freestanding ZrO2 membrane with (001) faces and 6 cation layers, derived from the polar oIII polymorph (Pca2_1), polar axis c, with 1 HCl taken up on each face per 27 Å² cell, faces named by its polarization as cut by PBEsol on r2SCAN+rVV10 geometries (remark: not checked against measurements; the film left that phase as it relaxed, and what it became depends on the search; sensitive to the arrangement of H) => difference in vacuum energy level, positively poled face minus negatively poled face 0.81 eV
freestanding HfO2 membrane with (101) faces and 4 cation layers, derived from the polar oIII polymorph (Pca2_1), polar axis c, bare by PBEsol on r2SCAN+rVV10 geometries (remark: not checked against measurements; it may have no barrier to the lower form; only metastable) => difference in vacuum energy level, positively poled face minus negatively poled face -1.05 eV